Calculated properties

Mn₄Pd₈MgGaBi₂ (C2/m)
functional: DFT-r2SCAN
remark: without LO-TO splitting
highest zone-center phonon: 283 cm⁻¹

TaSn₄S₆Se₄ (P3m1)
functional: DFT-HSE06
calculated band gap: 0.0 eV